Calculated properties

With r2SCAN+U, we obtain for tetragonal Ca2O4V in I4/mmm, No. 139 a cell volume per atom of 12.1 Å³/atom.